Simulation summary

When holes in AlF<sub>6</sub>Sc (Fm-3m) is calculated with r²SCAN + spin-orbit coupling, the thermoelectric power at 600 K and a carrier density of 1e+18 cm⁻³ is 870 uV/K, the thermoelectric power at 600 K and a carrier density of 1e+19 cm⁻³ is 671 uV/K, the thermoelectric power at 600 K and a carrier density of 1e+20 cm⁻³ is 473 uV/K and the thermoelectric power at 600 K and a carrier density of 1e+21 cm⁻³ is 274 uV/K.
We ran HSE06 + spin-orbit coupling on holes in HfMgN<sub>2</sub> (I4<sub>1</sub>/amd) and found that its thermoelectric power at 600 K and a carrier density of 1e+18 cm⁻³ is 577 uV/K, its thermoelectric power at 600 K and a carrier density of 1e+19 cm⁻³ is 380 uV/K, its thermoelectric power at 600 K and a carrier density of 1e+20 cm⁻³ is 198 uV/K and its thermoelectric power at 600 K and a carrier density of 1e+21 cm⁻³ is 85 uV/K.
When holes in 1T-tin diselenide (P-3m1) is calculated with HSE06 + spin-orbit coupling, the thermoelectric power at 600 K and a carrier density of 1e+18 cm⁻³ is 715 uV/K, the thermoelectric power at 600 K and a carrier density of 1e+19 cm⁻³ is 517 uV/K, the thermoelectric power at 600 K and a carrier density of 1e+20 cm⁻³ is 321 uV/K and the thermoelectric power at 600 K and a carrier density of 1e+21 cm⁻³ is 140 uV/K.
We ran HSE06 + spin-orbit coupling on CB electrons in LaNbO<sub>6</sub>Sr<sub>2</sub> (P2<sub>1</sub>/c) and found that its thermoelectric power at 600 K and a carrier density of 1e+18 cm⁻³ is -642 uV/K, its thermoelectric power at 600 K and a carrier density of 1e+19 cm⁻³ is -446 uV/K, its thermoelectric power at 600 K and a carrier density of 1e+20 cm⁻³ is -267 uV/K and its thermoelectric power at 600 K and a carrier density of 1e+21 cm⁻³ is -138 uV/K.
We ran r²SCAN + spin-orbit coupling on CB electrons in BiIrZr (F-43m) (remark: The undoped crystal's own electrons and holes change the coefficient by 10 μV/K or more up to 10¹⁸ per cm³ at 600 K and up to 10¹⁹ at 900 K, and the second set's often at heavier doping and lower temperature too. Those values hang on the gap, and on giving electrons and holes the same relaxation time. HSE06 gives these bands a gap of 0.77 eV) and found that its thermoelectric power at 600 K and a carrier density of 1e+18 cm⁻³ is -284 uV/K, its thermoelectric power at 600 K and a carrier density of 1e+19 cm⁻³ is -137 uV/K and its thermoelectric power at 600 K and a carrier density of 1e+20 cm⁻³ is -58 uV/K.
We ran HSE06 + spin-orbit coupling on holes in GaO<sub>6</sub>Sc<sub>3</sub> (Cmc2<sub>1</sub>) and found that its thermoelectric power at 600 K and a carrier density of 1e+18 cm⁻³ is 711 uV/K, its thermoelectric power at 600 K and a carrier density of 1e+19 cm⁻³ is 513 uV/K, its thermoelectric power at 600 K and a carrier density of 1e+20 cm⁻³ is 320 uV/K and its thermoelectric power at 600 K and a carrier density of 1e+21 cm⁻³ is 165 uV/K.
We ran HSE06 + spin-orbit coupling on holes in Ga5O7(OH) (P63mc) and found that its thermoelectric power at 600 K and a carrier density of 1e+18 cm⁻³ is 814 uV/K, its thermoelectric power at 600 K and a carrier density of 1e+19 cm⁻³ is 616 uV/K, its thermoelectric power at 600 K and a carrier density of 1e+20 cm⁻³ is 418 uV/K and its thermoelectric power at 600 K and a carrier density of 1e+21 cm⁻³ is 224 uV/K.
We ran HSE06 + spin-orbit coupling on holes in beta-yttrium fluoride (remark: The holes are so heavy that they may hop rather than move in bands, which the calculation assumes) and found that its thermoelectric power at 600 K and a carrier density of 1e+18 cm⁻³ is 885 uV/K, its thermoelectric power at 600 K and a carrier density of 1e+19 cm⁻³ is 687 uV/K, its thermoelectric power at 600 K and a carrier density of 1e+20 cm⁻³ is 489 uV/K and its thermoelectric power at 600 K and a carrier density of 1e+21 cm⁻³ is 291 uV/K.
When holes in Mg<sub>2</sub>NbO<sub>6</sub>Sc (R3) is calculated with r²SCAN + spin-orbit coupling, the thermoelectric power at 600 K and a carrier density of 1e+18 cm⁻³ is 813 uV/K, the thermoelectric power at 600 K and a carrier density of 1e+19 cm⁻³ is 615 uV/K, the thermoelectric power at 600 K and a carrier density of 1e+20 cm⁻³ is 418 uV/K and the thermoelectric power at 600 K and a carrier density of 1e+21 cm⁻³ is 229 uV/K.
When holes in Ga<sub>4</sub>O<sub>8</sub>Ti (C2/m) is calculated with r²SCAN + spin-orbit coupling (remark: The holes are so heavy that they may hop rather than move in bands, which the calculation assumes), the thermoelectric power at 600 K and a carrier density of 1e+18 cm⁻³ is 804 uV/K, the thermoelectric power at 600 K and a carrier density of 1e+19 cm⁻³ is 606 uV/K, the thermoelectric power at 600 K and a carrier density of 1e+20 cm⁻³ is 409 uV/K and the thermoelectric power at 600 K and a carrier density of 1e+21 cm⁻³ is 220 uV/K.
When holes in paraelectric lithium niobate is calculated with r²SCAN + spin-orbit coupling, the thermoelectric power at 600 K and a carrier density of 1e+18 cm⁻³ is 847 uV/K, the thermoelectric power at 600 K and a carrier density of 1e+19 cm⁻³ is 649 uV/K, the thermoelectric power at 600 K and a carrier density of 1e+20 cm⁻³ is 452 uV/K and the thermoelectric power at 600 K and a carrier density of 1e+21 cm⁻³ is 260 uV/K.
We ran r²SCAN + spin-orbit coupling on electrons in Li2CuAs (P63/mmc) (remark: The undoped crystal's own electrons and holes change the coefficient by 10 μV/K or more up to 10²⁰ per cm³ at 300 K, up to 10²⁰ at 600 K and up to 10²¹ at 900 K, and the second set's often at heavier doping and lower temperature too. Those values, of which some even have their sign reversed, hang on the overlap, and on giving electrons and holes the same relaxation time. r2SCAN can close a real gap. HSE06 gives these bands no gap) and found that its thermoelectric power at 600 K and a carrier density of 1e+18 cm⁻³ is 35 uV/K, its thermoelectric power at 600 K and a carrier density of 1e+19 cm⁻³ is 35 uV/K, its thermoelectric power at 600 K and a carrier density of 1e+20 cm⁻³ is 34 uV/K and its thermoelectric power at 600 K and a carrier density of 1e+21 cm⁻³ is -19 uV/K.
When holes in Sb<sub>2</sub>S<sub>3</sub> (antimony sulfide) (C2/m) is calculated with r²SCAN + spin-orbit coupling (remark: The undoped crystal's own electrons and holes change the coefficient by 10 μV/K or more up to 10¹⁸ per cm³ at 900 K, and the second set's often at heavier doping and lower temperature too. Those values hang on the gap, and on giving electrons and holes the same relaxation time. r2SCAN usually makes a gap too narrow. HSE06 gives these bands a gap of 1.55 eV), the thermoelectric power at 600 K and a carrier density of 1e+18 cm⁻³ is 641 uV/K, the thermoelectric power at 600 K and a carrier density of 1e+19 cm⁻³ is 443 uV/K, the thermoelectric power at 600 K and a carrier density of 1e+20 cm⁻³ is 252 uV/K and the thermoelectric power at 600 K and a carrier density of 1e+21 cm⁻³ is 100 uV/K.
We ran r²SCAN + spin-orbit coupling on electrons in AlF3 (Im-3) and found that its thermoelectric power at 600 K and a carrier density of 1e+18 cm⁻³ is -508 uV/K, its thermoelectric power at 600 K and a carrier density of 1e+19 cm⁻³ is -312 uV/K and its thermoelectric power at 600 K and a carrier density of 1e+20 cm⁻³ is -134 uV/K.
We ran r²SCAN + spin-orbit coupling on holes in As<sub>2</sub>CaGa<sub>2</sub> (R-3m) (remark: The undoped crystal's own electrons and holes change the coefficient by 10 μV/K or more up to 10¹⁹ per cm³ at 600 K and up to 10¹⁹ at 900 K, and the second set's often at heavier doping and lower temperature too. Those values hang on the gap, and on giving electrons and holes the same relaxation time. r2SCAN usually makes a gap too narrow. HSE06 gives these bands a gap of 0.38 eV) and found that its thermoelectric power at 600 K and a carrier density of 1e+18 cm⁻³ is 75 uV/K, its thermoelectric power at 600 K and a carrier density of 1e+19 cm⁻³ is 158 uV/K and its thermoelectric power at 600 K and a carrier density of 1e+20 cm⁻³ is 65 uV/K.
We ran r²SCAN + spin-orbit coupling on CB electrons in mixed-valence perovskite AuCl<sub>3</sub>Cs (remark: The undoped crystal's own electrons and holes change the coefficient by 10 μV/K or more up to 10¹⁸ per cm³ at 600 K and up to 10¹⁹ at 900 K, and the second set's often at heavier doping and lower temperature too. Those values hang on the gap, and on giving electrons and holes the same relaxation time. r2SCAN usually makes a gap too narrow. HSE06 gives these bands a gap of 0.94 eV) and found that its thermoelectric power at 600 K and a carrier density of 1e+18 cm⁻³ is -364 uV/K, its thermoelectric power at 600 K and a carrier density of 1e+19 cm⁻³ is -379 uV/K, its thermoelectric power at 600 K and a carrier density of 1e+20 cm⁻³ is -187 uV/K and its thermoelectric power at 600 K and a carrier density of 1e+21 cm⁻³ is -38 uV/K.
We ran r²SCAN + spin-orbit coupling on CB electrons in F<sub>6</sub>Rb<sub>2</sub>Th (P-62m) and found that its thermoelectric power at 600 K and a carrier density of 1e+18 cm⁻³ is -725 uV/K, its thermoelectric power at 600 K and a carrier density of 1e+19 cm⁻³ is -527 uV/K, its thermoelectric power at 600 K and a carrier density of 1e+20 cm⁻³ is -331 uV/K and its thermoelectric power at 600 K and a carrier density of 1e+21 cm⁻³ is -147 uV/K.
When electrons in CuInSiTe4 (I-4) is calculated with HSE06 + spin-orbit coupling, the thermoelectric power at 600 K and a carrier density of 1e+18 cm⁻³ is -625 uV/K, the thermoelectric power at 600 K and a carrier density of 1e+19 cm⁻³ is -427 uV/K, the thermoelectric power at 600 K and a carrier density of 1e+20 cm⁻³ is -239 uV/K and the thermoelectric power at 600 K and a carrier density of 1e+21 cm⁻³ is -95 uV/K.
We ran r²SCAN + spin-orbit coupling on holes in B<sub>6</sub>GaO<sub>12</sub>PZn<sub>3</sub> (R3m) and found that its thermoelectric power at 600 K and a carrier density of 1e+18 cm⁻³ is 815 uV/K, its thermoelectric power at 600 K and a carrier density of 1e+19 cm⁻³ is 616 uV/K, its thermoelectric power at 600 K and a carrier density of 1e+20 cm⁻³ is 418 uV/K and its thermoelectric power at 600 K and a carrier density of 1e+21 cm⁻³ is 216 uV/K.
When holes in double perovskite barium holmium niobate is calculated with r²SCAN + spin-orbit coupling, the thermoelectric power at 600 K and a carrier density of 1e+18 cm⁻³ is 822 uV/K, the thermoelectric power at 600 K and a carrier density of 1e+19 cm⁻³ is 624 uV/K, the thermoelectric power at 600 K and a carrier density of 1e+20 cm⁻³ is 426 uV/K and the thermoelectric power at 600 K and a carrier density of 1e+21 cm⁻³ is 229 uV/K.
We ran HSE06 + spin-orbit coupling on CB electrons in CaO<sub>8</sub>P<sub>2</sub>Ti (C2/m) and found that its thermoelectric power at 600 K and a carrier density of 1e+18 cm⁻³ is -779 uV/K, its thermoelectric power at 600 K and a carrier density of 1e+19 cm⁻³ is -580 uV/K, its thermoelectric power at 600 K and a carrier density of 1e+20 cm⁻³ is -382 uV/K and its thermoelectric power at 600 K and a carrier density of 1e+21 cm⁻³ is -181 uV/K.
We ran HSE06 + spin-orbit coupling on holes in Cd<sub>4</sub>NaP<sub>3</sub> (R-3m) and found that its thermoelectric power at 600 K and a carrier density of 1e+18 cm⁻³ is 574 uV/K, its thermoelectric power at 600 K and a carrier density of 1e+19 cm⁻³ is 380 uV/K, its thermoelectric power at 600 K and a carrier density of 1e+20 cm⁻³ is 194 uV/K and its thermoelectric power at 600 K and a carrier density of 1e+21 cm⁻³ is 70 uV/K.
We ran HSE06 + spin-orbit coupling on holes in K<sub>2</sub>CN<sub>2</sub> (potassium cyanamide) (C2/m) and found that its thermoelectric power at 600 K and a carrier density of 1e+18 cm⁻³ is 820 uV/K, its thermoelectric power at 600 K and a carrier density of 1e+19 cm⁻³ is 622 uV/K, its thermoelectric power at 600 K and a carrier density of 1e+20 cm⁻³ is 424 uV/K and its thermoelectric power at 600 K and a carrier density of 1e+21 cm⁻³ is 228 uV/K.
When holes in Ca<sub>4</sub>OPSb (I4mm) is calculated with HSE06 + spin-orbit coupling, the thermoelectric power at 600 K and a carrier density of 1e+18 cm⁻³ is 539 uV/K, the thermoelectric power at 600 K and a carrier density of 1e+19 cm⁻³ is 345 uV/K, the thermoelectric power at 600 K and a carrier density of 1e+20 cm⁻³ is 181 uV/K and the thermoelectric power at 600 K and a carrier density of 1e+21 cm⁻³ is 81 uV/K.
When CB electrons in orthorhombic thallium(I) bromide is calculated with HSE06 + spin-orbit coupling, the thermoelectric power at 600 K and a carrier density of 1e+18 cm⁻³ is -546 uV/K, the thermoelectric power at 600 K and a carrier density of 1e+19 cm⁻³ is -349 uV/K, the thermoelectric power at 600 K and a carrier density of 1e+20 cm⁻³ is -167 uV/K and the thermoelectric power at 600 K and a carrier density of 1e+21 cm⁻³ is -50 uV/K.
We ran r²SCAN + spin-orbit coupling on holes in AgAuO<sub>4</sub>Y<sub>2</sub> (P-6m2) and found that its thermoelectric power at 600 K and a carrier density of 1e+18 cm⁻³ is 768 uV/K, its thermoelectric power at 600 K and a carrier density of 1e+19 cm⁻³ is 570 uV/K, its thermoelectric power at 600 K and a carrier density of 1e+20 cm⁻³ is 371 uV/K and its thermoelectric power at 600 K and a carrier density of 1e+21 cm⁻³ is 168 uV/K.
When CB electrons in S<sub>4</sub>SrY<sub>2</sub> (Cmcm) is calculated with HSE06 + spin-orbit coupling, the thermoelectric power at 600 K and a carrier density of 1e+18 cm⁻³ is -525 uV/K, the thermoelectric power at 600 K and a carrier density of 1e+19 cm⁻³ is -329 uV/K, the thermoelectric power at 600 K and a carrier density of 1e+20 cm⁻³ is -149 uV/K and the thermoelectric power at 600 K and a carrier density of 1e+21 cm⁻³ is -37 uV/K.
When holes in GaLiO<sub>8</sub>W<sub>2</sub> (P2/c) is calculated with r²SCAN + spin-orbit coupling (remark: The holes are so heavy that they may hop rather than move in bands, which the calculation assumes), the thermoelectric power at 600 K and a carrier density of 1e+18 cm⁻³ is 843 uV/K, the thermoelectric power at 600 K and a carrier density of 1e+19 cm⁻³ is 645 uV/K, the thermoelectric power at 600 K and a carrier density of 1e+20 cm⁻³ is 447 uV/K and the thermoelectric power at 600 K and a carrier density of 1e+21 cm⁻³ is 248 uV/K.
When holes in YAgSe2 (P212121) is calculated with HSE06 + spin-orbit coupling, the thermoelectric power at 600 K and a carrier density of 1e+18 cm⁻³ is 512 uV/K, the thermoelectric power at 600 K and a carrier density of 1e+19 cm⁻³ is 316 uV/K, the thermoelectric power at 600 K and a carrier density of 1e+20 cm⁻³ is 141 uV/K and the thermoelectric power at 600 K and a carrier density of 1e+21 cm⁻³ is 60 uV/K.
When CB electrons in CuFSeSn (P4/nmm) is calculated with HSE06 + spin-orbit coupling, the thermoelectric power at 600 K and a carrier density of 1e+18 cm⁻³ is -582 uV/K, the thermoelectric power at 600 K and a carrier density of 1e+19 cm⁻³ is -386 uV/K, the thermoelectric power at 600 K and a carrier density of 1e+20 cm⁻³ is -204 uV/K and the thermoelectric power at 600 K and a carrier density of 1e+21 cm⁻³ is -79 uV/K.
We ran r²SCAN + spin-orbit coupling on CB electrons in AlBaLaO<sub>4</sub> (P2<sub>1</sub>2<sub>1</sub>2<sub>1</sub>) and found that its thermoelectric power at 600 K and a carrier density of 1e+18 cm⁻³ is -728 uV/K, its thermoelectric power at 600 K and a carrier density of 1e+19 cm⁻³ is -530 uV/K, its thermoelectric power at 600 K and a carrier density of 1e+20 cm⁻³ is -333 uV/K and its thermoelectric power at 600 K and a carrier density of 1e+21 cm⁻³ is -152 uV/K.
When holes in BiRbS<sub>2</sub> (R-3m) is calculated with r²SCAN + spin-orbit coupling (remark: The undoped crystal's own electrons and holes change the coefficient by 10 μV/K or more up to 10¹⁸ per cm³ at 900 K, and the second set's often at heavier doping and lower temperature too. Those values hang on the gap, and on giving electrons and holes the same relaxation time. r2SCAN usually makes a gap too narrow. HSE06 gives these bands a gap of 1.49 eV), the thermoelectric power at 600 K and a carrier density of 1e+18 cm⁻³ is 826 uV/K, the thermoelectric power at 600 K and a carrier density of 1e+19 cm⁻³ is 628 uV/K, the thermoelectric power at 600 K and a carrier density of 1e+20 cm⁻³ is 430 uV/K and the thermoelectric power at 600 K and a carrier density of 1e+21 cm⁻³ is 230 uV/K.